r2SCAN+rVV10 predicts that C₇H₁₃ClOPdS (P1̄) has an elastic modulus c44 of 9.8 GPa, an elastic modulus c55 of 8.1 GPa, an elastic modulus c66 of 6.3 GPa, an elastic modulus c14 of 1.9 GPa, an elastic modulus c15 of -0.4 GPa and an elastic modulus c16 of 0.5 GPa.

r2SCAN predicts that Y2RhPtSi4 (Amm2) has an elastic modulus c11 of 203 GPa, an elastic modulus c12 of 79.0 GPa, an elastic modulus c13 of 126 GPa, an elastic modulus c22 of 188 GPa, an elastic modulus c23 of 108 GPa and an elastic modulus c33 of 219 GPa.

r2SCAN predicts that AgMg₂WO₆ (P1) has an elastic modulus c11 of 243 GPa, an elastic modulus c12 of 110 GPa, an elastic modulus c13 of 83.5 GPa, an elastic modulus c22 of 207 GPa, an elastic modulus c23 of 79.2 GPa and an elastic modulus c33 of 210 GPa.

r2SCAN gives CaAgAl (Imma) an elastic modulus c11 of 119 GPa, an elastic modulus c12 of 25.8 GPa, an elastic modulus c13 of 40.9 GPa, an elastic modulus c22 of 130 GPa, an elastic modulus c23 of 43.2 GPa and an elastic modulus c33 of 104 GPa.